{"formula": "SrCdB8O14", "sg": "Pm", "xc": "r²SCAN", "shear modulus [GPa]": 118, "Young's modulus [GPa]": 277}
{"formula": "TaNbSb", "sg": "P4/nmm", "xc": "r²SCAN", "shear modulus [GPa]": 53, "Young's modulus [GPa]": 131}
{"formula": "Ag24Si7BO32", "sg": "R3", "xc": "r²SCAN", "shear modulus [GPa]": 24, "Young's modulus [GPa]": 68}
{"formula": "BaMn3O6", "sg": "C2/m, no. 12", "xc": "r²SCAN", "shear modulus [GPa]": 74, "Young's modulus [GPa]": 189}
{"formula": "Zr26N27", "sg": "Fm-3m, no. 225", "xc": "LDA", "shear modulus [GPa]": 168, "Young's modulus [GPa]": 418}
{"formula": "K4Ge3Si16B4", "sg": "P-43n, no. 218", "xc": "r²SCAN", "shear modulus [GPa]": 73, "Young's modulus [GPa]": 170}
{"formula": "Ga2MoO6", "sg": "Pbcn, no. 60", "xc": "r²SCAN", "shear modulus [GPa]": 51, "Young's modulus [GPa]": 142}
{"formula": "Th2TiO6", "sg": "C2/c, no. 15", "xc": "r²SCAN", "shear modulus [GPa]": 41, "Young's modulus [GPa]": 114}
{"formula": "SrLaCo2N2", "sg": "P42/nnm, no. 134", "xc": "r²SCAN", "shear modulus [GPa]": 49, "Young's modulus [GPa]": 129}
{"formula": "Ti11Mo5N15", "sg": "P4mm, no. 99", "xc": "r²SCAN", "shear modulus [GPa]": 181, "Young's modulus [GPa]": 454}
{"formula": "Sr4Zn2O", "sg": "P4/nmm, no. 129", "xc": "r²SCAN", "shear modulus [GPa]": 21, "Young's modulus [GPa]": 51}
{"formula": "RbTl2I3", "sg": "P-3m1", "xc": "r²SCAN", "shear modulus [GPa]": 8, "Young's modulus [GPa]": 20}
{"formula": "Li2HfN2", "sg": "P-3m1, no. 164", "xc": "r²SCAN", "shear modulus [GPa]": 129, "Young's modulus [GPa]": 299}
{"formula": "Cd6Zn(SH)S6Cl", "sg": "Cm, no. 8", "xc": "r2SCAN+rVV10", "shear modulus [GPa]": 14, "Young's modulus [GPa]": 38}
{"formula": "CuAl2VN4", "sg": "I-42m, no. 121", "xc": "r²SCAN", "shear modulus [GPa]": 91, "Young's modulus [GPa]": 236}
{"formula": "Cd2Au2O7", "sg": "Fd-3m, no. 227", "xc": "r²SCAN", "shear modulus [GPa]": 71, "Young's modulus [GPa]": 187}
{"formula": "WCoP", "sg": "P-62m, no. 189", "xc": "r²SCAN", "shear modulus [GPa]": 140, "Young's modulus [GPa]": 362}
{"formula": "Fe2Co3Al", "sg": "P-3m1, no. 164", "xc": "r²SCAN", "shear modulus [GPa]": 123, "Young's modulus [GPa]": 308}
{"formula": "Nb2Se9", "sg": "P-1", "xc": "r2SCAN+rVV10", "shear modulus [GPa]": 12, "Young's modulus [GPa]": 30}
{"formula": "RuGa2Sb6", "sg": "P-1, no. 2", "xc": "r2SCAN+rVV10", "shear modulus [GPa]": 46, "Young's modulus [GPa]": 114}
{"formula": "Cu6MnSb6SiF42", "sg": "R-3, no. 148", "xc": "r²SCAN", "shear modulus [GPa]": 13, "Young's modulus [GPa]": 29}
{"formula": "KBa7In4Nb4O24", "sg": "P-43m", "xc": "r²SCAN", "shear modulus [GPa]": 83, "Young's modulus [GPa]": 211}
{"formula": "LiV2CS2", "sg": "P-3m1, no. 164", "xc": "r²SCAN", "shear modulus [GPa]": 80, "Young's modulus [GPa]": 195}
{"formula": "SrY5ZnS5", "sg": "P4/nmm, no. 129", "xc": "r²SCAN", "shear modulus [GPa]": 49, "Young's modulus [GPa]": 122}